- LaAuAgGe2 in I-4m2, (100) surface, 4.4 Å film: MS-B86bl (remark: doubtful: it includes the strain energy of another functional's geometry) surface energy 0.99 J/m²